Simulation summary

We ran r2SCAN on the (010) surface of CaCoSi2 (Cmcm) (no spin) and found that its γ_surf is 1.15 J m⁻².